DFT results

crystal & symmetry & case & measured & method & remark & result \\
\hline
Mn2Ga2S5 & P63/mmc & - & Mn2Ga2S5 (trigonal, P-3m1): density 3.73 g/cm³ & r²SCAN+rVV10 & not the ground state & density 3.788 g cm⁻³; avg. NN distance rNN 2.344 Å; a 3.679 Å; unit cell dimension c 30.65 Å; avg. NN distance at the Mn site (7 neighbors) 2.644 Å \\
RuNiPd4 & Amm2 & - & - & DFT (r2SCAN) & - & density 11.27 g cm⁻³; avg. NN distance rNN 2.677 Å; a 4.488 Å; b lattice parameter 2.729 Å; unit cell dimension c 14.08 Å; avg. NN distance at the Ru site (12 neighbors) 2.746 Å \\
BeHg2Te2Se & Cm & - & - & DFT (PBEsol) & - & density 7.291 g cm⁻³; avg. NN distance rNN 2.537 Å; a 22.61 Å; b lattice parameter 4.290 Å; unit cell dimension c 7.386 Å; β (conventional cell) 108.9 ° \\
trigonal magnesium cadmium mercury sulfide MgCdHg2S4 & P3m1 & - & - & hybrid DFT (HSE06) & - & density 5.509 g cm⁻³; avg. NN distance rNN 2.521 Å; a 4.152 Å; unit cell dimension c 26.90 Å; avg. NN distance at the S site (4 neighbors) 2.537 Å \\
rhombohedral Au3NbS3Se & R3m & - & - & DFT (PBEsol) & - & density 7.040 g cm⁻³; avg. NN distance rNN 2.412 Å; avg. NN distance at the Au site (4 neighbors) 2.499 Å \\
Sr2OsBiO6 & R-3 & - & - & DFT (r2SCAN) & - & density 7.643 g cm⁻³; avg. NN distance rNN 2.120 Å; a 5.999 Å; unit cell dimension c 14.02 Å \\
monoclinic silver bismuth thallium selenide Ag2BiTlSe4 & C2/m & - & - & DFT (r2SCAN) & - & density 8.169 g cm⁻³; avg. NN distance rNN 2.839 Å; a 13.38 Å; b lattice parameter 4.098 Å; unit cell dimension c 7.117 Å; β (conventional cell) 100.1 ° \\
orthorhombic HgScAu intermetallic & Cmcm & - & - & DFT (r2SCAN) & - & density 12.38 g cm⁻³; avg. NN distance rNN 2.838 Å; a 4.823 Å; b lattice parameter 8.372 Å; unit cell dimension c 5.882 Å; minimum pair distance r_min around Au sites 2.787 Å \\
monoclinic tin cadmium mercury telluride Sn2CdHgTe4 & P2/m & - & - & DFT (r2SCAN) & - & density 7.227 g cm⁻³; avg. NN distance rNN 3.101 Å; a 7.478 Å; b lattice parameter 4.334 Å; unit cell dimension c 7.520 Å; β (conventional cell) 90.07 ° \\
orthorhombic Pd4Ag2Au3 intermetallic & Immm & - & - & DFT (r2SCAN) & - & density 13.97 g cm⁻³; avg. NN distance rNN 2.823 Å; a 4.003 Å; b lattice parameter 8.525 Å; unit cell dimension c 8.587 Å; avg. NN distance at the Au site (12 neighbors) 2.846 Å \\
tetragonal silver copper lead selenide Ag2CuPbSe4 & I-4 & - & - & DFT (r2SCAN) & - & density 6.361 g cm⁻³; avg. NN distance rNN 2.477 Å; a 5.980 Å; unit cell dimension c 11.71 Å; avg. NN distance at the Pb site (4 neighbors) 2.705 Å \\
hexagonal MoTaS2Se2 & P-6m2 & - & - & rev-vdW-DF2 & - & density 6.942 g cm⁻³; avg. NN distance rNN 2.507 Å; a 3.311 Å; unit cell dimension c 12.57 Å; avg. NN distance at the Ta site (6 neighbors) 2.475 Å \\
orthorhombic Ru2Sn3Pb intermetallic & Fmm2 & - & - & DFT (r2SCAN) & - & density 10.53 g cm⁻³; avg. NN distance rNN 2.797 Å; a 5.816 Å; b lattice parameter 9.188 Å; unit cell dimension c 9.039 Å; avg. NN distance at the Ru site (10 neighbors) 2.834 Å \\
orthorhombic Pd2Ni intermetallic & Pnma & ferromagnetic (010) planes stacked antiferromagnetically & - & DFT (r2SCAN) & - & density 10.84 g cm⁻³; avg. NN distance rNN 2.593 Å \\
In2SnGeGa2Se6 & Amm2 & - & - & DFT (r2SCAN) & - & density 5.999 g cm⁻³; avg. NN distance rNN 2.771 Å; a 5.720 Å; b lattice parameter 5.710 Å; unit cell dimension c 17.53 Å; avg. NN distance at the Se site (6 neighbors) 2.882 Å \\
orthorhombic ordered GeS0.75Te0.25 & Amm2 & - & - & DFT (r2SCAN) & - & density 4.704 g cm⁻³; avg. NN distance rNN 2.541 Å; a 3.806 Å; b lattice parameter 11.24 Å; avg. NN distance at the Ge site (6 neighbors) 2.861 Å \\
cubic lanthanum indium nitride La6In2N & Fm-3m & - & - & DFT (PBEsol) & - & density 6.962 g cm⁻³; avg. NN distance rNN 2.714 Å; a 10.09 Å; first-shell ⟨d⟩ at the La site 2.469 Å \\
orthorhombic Mn6Pd5Ni intermetallic & Immm & - & - & DFT (r2SCAN) & not the ground state & density 8.705 g cm⁻³; avg. NN distance rNN 2.640 Å; a 4.251 Å; b lattice parameter 6.486 Å; unit cell dimension c 12.74 Å; avg. NN distance at the Mn site (12 neighbors) 2.783 Å \\
fcc Fe & Fm-3m & - & density 7.65 g/cm³ (γ, fcc, high-temperature phase), a = 3.59 Å (fcc, metastable fcc phase) & DFT (r2SCAN) & - & density 7.645 g cm⁻³; avg. NN distance rNN 2.579 Å; a 3.647 Å; avg. NN distance at the Fe site (12 neighbors) 2.579 Å \\
trigonal CaLaNi2Pb2 intermetallic & P-3m1 & - & - & DFT (r2SCAN) & - & density 8.513 g cm⁻³; avg. NN distance rNN 2.865 Å; a 4.619 Å; unit cell dimension c 7.504 Å; avg. NN distance at the Ni site (3 neighbors) 2.667 Å \\
trigonal copper titanium fluoride CuTiF6 & P-31c & - & - & DFT (r2SCAN) & - & density 3.924 g cm⁻³; avg. NN distance rNN 1.892 Å; a 4.906 Å; unit cell dimension c 9.153 Å; avg. NN distance at the Ti site (6 neighbors) 1.877 Å \\
tetragonal CS2 & P4_2/mnm & - & CS2 (phase not stated): density 1.5539 g/cm³ (157.5 K) & HSE06+D3 & - & density 1.359 g cm⁻³; avg. NN distance rNN 1.541 Å; a 5.443 Å; unit cell dimension c 6.282 Å; first-shell ⟨d⟩ at the S site 1.541 Å \\
trigonal ordered WS1.5Se0.5 & P3m1 & - & - & r²SCAN+D3(BJ) & - & density 7.995 g cm⁻³; avg. NN distance rNN 2.428 Å; a 3.204 Å; unit cell dimension c 12.68 Å; avg. NN distance at the W site (6 neighbors) 2.437 Å \\
Nb2CSe2 & R-3m & started as R-3m & - & r²SCAN+D3(BJ) & - & density 6.843 g cm⁻³; avg. NN distance rNN 2.391 Å; a 3.321 Å; unit cell dimension c 27.11 Å; minimum pair distance r_min around Nb sites 2.241 Å \\